{"compound": "sapphire (Al2O3)", "system": "As_i, best-case growth conditions for incorporation, μ_As = 0 eV with the elemental standard state as zero", "method": "r2SCAN with HSE06 band edges", "remark": "a lower state may be missing; the guest may have taken a host atom's site; not checked against measurements", "defect formation energy of the -3 charge state for EF at the valence band edge [eV]": 30.23}
{"compound": "anatase TiO2", "space_group": "I41/amd", "system": "interstitial Ta, in the growth that favours it most, with chemical potentials relative to the elements of -1.01 eV for Ta", "method": "r2SCAN with HSE06 band edges", "remark": "a lower state may be missing; an unsure finite-size correction; not checked against measurements", "defect formation energy of the +5 charge state for EF at the valence band edge [eV]": -15.20, "formation energy with the Fermi level at midgap [eV]": -6.12}
{"compound": "zircon-type HfO4Si", "system": "Bi_Hf, at the chemical-potential limit giving the lowest formation energy, Δμ(Bi) = -1.9 eV, Δμ(Hf) = -9.45 eV (elemental references)", "method": "r2SCAN with HSE06 band edges + a polaron self-interaction correction", "remark": "not checked against measurements", "defect formation energy of the 0 charge state for EF at the valence band edge [eV]": 2.14}
{"compound": "cubic O3Y2", "system": "Cl_i, best-case growth conditions for incorporation, μ_Cl = -1.2 eV with the elemental standard state as zero", "method": "r2SCAN with HSE06 band edges", "remark": "a lower state may be missing; the guest may have taken a host atom's site; not checked against measurements", "defect formation energy of the +1 charge state for EF at the valence band edge [eV]": 1.88, "defect formation energy of the -1 charge state for EF at the valence band edge [eV]": 4.73, "formation energy with the Fermi level at midgap [eV]": 1.90}